First-principles data

Cu [Fm3̄m, no. 225], interstitial boron atom paired with a substitutional sulfur atom on the copper site, 108-site supercell, 3.45 Å apart, sharing no host neighbours, B beside 6 Cu by r2SCAN => change in the relaxation volume on pairing 1.2 Å³, largest displacement of a host atom 0.17 Å, Bader charge of B -0.27 e, shortest B-Cu distance 1.94 Å, Bader charge of S -0.73 e, shortest S-Cu distance 2.35 Å